Computed values

4H-CSi in P6_3mc, S incorporated on the C sublattice neighboring a C antisite on the Si site, 4H structure, net charge 0, Cs-symmetric geometry / PBEsol at r2SCAN's lattice / average C–C bond length over 3 bonds to the defect C: 1.591 Å